Crystal	Symmetry	Functional	Density of states at the Fermi level [per eV per atom]
orthorhombic CoGeHo	Pnma	r²SCAN	0.84
Nb4W2Ge3C3	C2/c	r²SCAN	0.46
Ti5Ta4W2	P-1	r²SCAN	1.22
trigonal Ge$_{2}$LaNi$_{2}$Y	P$\bar{3}$m1	r²SCAN	0.89
trigonal As$_{2}$C$_{2}$Nb$_{3}$Ta	P3m1	r²SCAN	0.33
hexagonal Au$_{3}$BiCa$_{2}$	P6/mmm	r²SCAN	0.47
rhombohedral Ga$_{2}$Ir$_{3}$Ti$_{2}$	R$\bar{3}$m	r²SCAN	0.26
cubic CaCo$_{4}$Y	F$\bar{4}$3m	r²SCAN	1.23
tetragonal Au$_{4}$Ga$_{3}$GeY$_{2}$	P$\bar{4}$m2	r²SCAN	0.40
La2ZnBi4	P-4m2	r2SCAN+rVV10	0.32
hexagonal NaZn$_{5}$	P6/mmm	r²SCAN	0.24
Cu2ZnGa	Pmmn	r²SCAN	0.22
rhombohedral Co$_{3}$Hf$_{2}$Ir	R$\bar{3}$m	r²SCAN	0.58
tetragonal AlCaCuGa$_{2}$	I$\bar{4}$m2	r²SCAN	0.36
rhombohedral AgCu$_{2}$Pd$_{4}$	R$\bar{3}$m	r²SCAN	0.73
orthorhombic CuRu$_{6}$Ta$_{5}$	Immm	r²SCAN	0.55
La2NiAg	P21/m	r²SCAN	0.85
orthorhombic Fe$_{3}$Ni$_{4}$Pt$_{4}$	Immm	r²SCAN	0.74
monoclinic Np$_{2}$Rb$_{3}$Se$_{6}$Zr	C2/m	r2SCAN+rVV10	0.25
tetragonal Al$_{3}$YZn	I4mm	r²SCAN	0.32
monoclinic Ac$_{3}$O$_{3}$Tl	C2/m	r2SCAN+rVV10	0.23
tetragonal Al$_{2}$Hf$_{3}$Zn	P4/mmm	r²SCAN	0.82
hexagonal BrIn$_{3}$La$_{5}$	P6$_{3}$/mcm	r²SCAN	0.74
monoclinic RuScZr	C2/m	r²SCAN	1.04
tetragonal CNiSc$_{2}$Zn	P4/mmm	r²SCAN	0.57
tetragonal AlRh$_{2}$Ti	I4/mmm	r²SCAN	0.31
CoRh3Pt12	P4/mmm	r²SCAN	1.24
orthorhombic InIr$_{2}$Mg$_{3}$	Cmmm	r²SCAN	0.28
tetragonal GeIr$_{4}$La$_{2}$Sn$_{3}$	P$\bar{4}$m2	r²SCAN	0.54
tetragonal CuGe$_{2}$Ni$_{9}$	P4/mmm	r²SCAN	0.79
CaAu2In4	Cmmm	r²SCAN	0.29
orthorhombic AcPtSn$_{2}$	Cmcm	r²SCAN	0.38